Computed values

| crystal | space group | case | experiment | theory | remark | result |
|---|---|---|---|---|---|---|
| tetragonal ZnSiBi2 | I-42d, No. 122 | - | - | v2-sregTM | - | density of states within about 0.2 eV of the Fermi level 0.035 states/eV per atom |
| tetragonal RbMg4PAs2 | P4/mmm, No. 123 | - | - | PET-MAD-S 1.6+D3(BJ) (machine-learned potential) | - | shear modulus (Hill average) 21.36 GPa; Young's modulus (Hill average) 52.39 GPa; elastic constant C11 91.44 GPa; elastic constant C12 15.41 GPa; elastic constant C13 10.01 GPa; elastic constant C33 47.98 GPa |
| CuAlSnSe4 | I-4 | - | - | PET-OMat-S (machine-learned potential) | - | volume 26 Å³ per atom |
| tetragonal NbPt4 | I4/m, No. 87 | - | - | vdW-DF2 | without LO-TO splitting | highest zone-center phonon frequency 136 cm⁻¹ |
| Ga5P4Sb | Imm2 | - | - | PET-MAD-S 1.6 (machine-learned potential) | - | elastic Debye temperature 371.3 K |
| FeWB4 | Immm | - | - | PET-OMat-S (machine-learned potential) | without LO-TO splitting | highest zone-center phonon frequency 885 cm⁻¹ |
| Pt2Pd3 | I4/mmm | +1.5% biaxial strain in the (110) plane | - | r2SCAN-L | - | density of states within about 0.2 eV of the Fermi level 2.015 states/eV per atom; energy relative to the unstrained cell 2.833 meV/atom; mean in-plane stress, positive in tension 1.880 GPa |
| Ni6GaAs | P4/mmm | - | - | PBEsol | without LO-TO splitting | highest zone-center phonon frequency 293 cm⁻¹ |
| In2S3 | R-3c | -0.5% biaxial strain in the (10-10) plane | unstrained In2S3 (β, I41/amd): smallest direct gap = 2.03 eV (300 K, optical) | r2SCAN+D4 | - | calculated smallest direct gap 1.344 eV |
| tetragonal K2FeGeTe4 | I-42m, No. 121 | +1% uniaxial strain along [001] | - | HSE06 | - | largest spin moment on one atom 3.588 μB; energy relative to the unstrained cell 0.093 meV/atom; uniaxial stress, positive in tension 0.639 GPa |
| rhombohedral Cd2HgZnS4 | R3m, No. 160 | +2% uniaxial strain along [1-100] | - | GW (G0W0@r2SCAN) | - | calculated smallest direct gap 1.435 eV |
| B3AlPSb3 | R3m | - | - | vdW-DF-cx | doubtful: it includes the strain energy of another functional's geometry | formation energy 0.4 eV per atom |
| Al2GeO5 | Cmcm | - | - | MACE-MPA-0 (machine-learned potential) | without LO-TO splitting | highest zone-center phonon frequency 876 cm⁻¹ |
| orthorhombic Si3Ge2Sn | Imm2, No. 44 | - | - | TASK | - | calculated band gap 0.7 eV |
| orthorhombic Ag3AuCu2Sn2 | Amm2, No. 38 | - | - | PBEsol | - | volume 17 Å³ per atom |
| monoclinic CdZn3S2Se2 | Pm, No. 6 | - | - | PET-MAD-S 1.6 (machine-learned potential) | without LO-TO splitting | highest zone-center phonon frequency 318 cm⁻¹ |